{"compound": "Rh(111) (clean surface)", "system": "O atom (bonded to Ru, and to 2 Rh of the surface; one of 2 alike) of intact adsorbed RuO4, areal coverage of 1.01 per square nanometer", "method": "PBEsol ΔSCF on r²SCAN+rVV10 geometries", "remark": "not checked against measurements; partly dissociated, with a bond stretched by over 18%; at best metastable, as a reacted form is lower", "core-level O 1s binding-energy shift (relative to O bonded to Ru in gaseous RuO4, after adding the adsorbate-free surface's work function) [eV]": -4.19}
{"compound": "amorphous In-Zn mixed oxide with a molar In-to-Zn ratio of 1:5", "system": "O atom (neighbours Zn at 1.97 Å (which has 4 O), Zn at 1.98 Å (5 O), Zn at 2.07 Å (4 O), In at 2.16 Å (5 O); 2.86 Å from the defect) at an O vacancy (charge +2; the missing O was bonded to 2 In and 2 Zn; nearest metals In at 1.8 Å, Zn at 2.2 Å, Zn at 2.5 Å, In at 2.9 Å and Zn at 3.2 Å)", "method": "HSE06 ΔSCF on r²SCAN geometries", "remark": "not checked against measurements; a learned potential made the glass; without the cell's charged background, about 0.2 eV higher per unit of positive charge", "core-level O 1s binding-energy shift (relative to its element's mean in the defect-free film) [eV]": -0.21}
{"compound": "amorphous oxide with a metal composition of In:Ga:Zn = 1:2:1", "system": "O atom (of a hydroxyl; neighbours Ga at 1.95 Å (which has 3 O), In at 2.14 Å (6 O); H at 1.008 Å; 1.01 Å from the defect) at interstitial H (charge -1; as a hydroxyl; nearest metals Ga at 2.4 Å, In at 2.5 Å, Ga at 2.8 Å, Ga at 2.9 Å and In at 3.0 Å)", "method": "HSE06 ΔSCF on r²SCAN geometries", "remark": "a learned potential made the glass; it may ionize in a larger cell; metals trap two of the electrons, and in HSE06 such forms are almost never as stable as charge +1; includes a lasting rearrangement of the glass; without the cell's charged background, about 0.2 eV higher per unit of positive charge", "core-level O 1s binding-energy shift (relative to its element's mean in the defect-free film) [eV]": 0.67}
{"compound": "amorphous In-Ga mixed oxide with a molar In-to-Ga ratio of 1:2", "system": "O atom (neighbours Ga at 1.86 Å (which has 4 O), Ga at 1.96 Å (5 O), Ga at 2.17 Å (5 O), In at 2.28 Å (7 O)), non-defective cell, melt-quench realization 1", "method": "HSE06 ΔSCF on r²SCAN geometries", "remark": "not checked against measurements; a learned potential made the glass", "core-level O 1s binding-energy shift (relative to its element's mean in the defect-free film) [eV]": 0.13}